| crystal | symmetry | method | result |
|---|---|---|---|
| ordered Na0.5Li0.5GeSiN3 | No. 8 | DFT (PBE) | mean separation ⟨d⟩ between sodium and its 4 closest neighbors 2.335 angstrom; mean separation ⟨d⟩ between lithium and its 4 closest neighbors 2.313 angstrom |
| ordered Na0.75Li0.25BO2 | No. 1 | DFT (PBEsol) | mean separation ⟨d⟩ between sodium and its 4 closest neighbors 2.277 angstrom |
| NaLi3B4O8 | P1 | DFT (PBEsol) | mean separation ⟨d⟩ between sodium and its 4 closest neighbors 2.203 angstrom |